Within r2SCAN+rVV10, the Fm$\bar{3}$m ThSe(100)/I4/mmm Ba$_2$SnO$_4$(001) interface (remark: this method failed a lab check: work of separation) is found to have a work of separation (WoS) of 1.32 J/m^2.